Calculated properties

formula & case & functional & remark & 0 K thermochemical limit for the reaction [eV] \\
\hline
the gas-phase ion-pair formation e⁻ + BH(NMe2) → BH⁻ + NMe2⁺ + e⁻ & - & r2SCAN-D4//ωB97X-D3(BJ) & not checked against measurements; a ground state's spin is unsure; the ion is taken intact, though it has a lower isomer & 13.04 \\
the gas-phase dissociative ionization e⁻ + IrMe(CO) → IrMe⁺ + CO + 2 e⁻ & - & CCSD(T)//ωB97X-D3(BJ) & not checked against measurements; a large triples correction; includes a large, rough spin-orbit shift & 10.56 \\
the gas-phase dissociative electron attachment e⁻ + CH3C≡CH → C2H⁻ + CH3 & parent molecule: propyne & CCSD(T)//ωB97X-D3(BJ) & not checked against measurements & 2.40 \\
gas-phase dissociative ionization e⁻ + SiMe3(OH) → SiMe3 + OH⁺ + 2 e⁻ & - & PBE0-D3(BJ)//ωB97X-D3(BJ) & not checked against measurements & 18.30 \\
the gas-phase dissociative ionization e⁻ + HfCl2(NMe2) → HfCl2⁺ + NMe2 + 2 e⁻ & - & ωB97M-V//ωB97X-D3(BJ) & not checked against measurements & 11.60 \\
gas-phase dissociative electron attachment e⁻ + MoOCl(NEtMe) → MoO(NEtMe) + Cl⁻ & - & B2GP-PLYP-D3(BJ)//ωB97X-D3(BJ) & not checked against measurements; a ground state's spin is unsure & 0.98 \\
dipolar dissociation (DD) channel e⁻ + In(SH)$_{3}$ → [SH]⁻ + [In(SH)$_{2}$]⁺ + e⁻ (gas phase) & - & B2GP-PLYP-D3(BJ)//ωB97X-D3(BJ) & not checked against measurements & 7.98 \\
electron-induced dipolar dissociation of gaseous NbBr$_{5}$ into Br⁻ and NbBr$_{4}$⁺ & - & B2GP-PLYP-D3(BJ)//ωB97X-D3(BJ) & not checked against measurements & 6.38 \\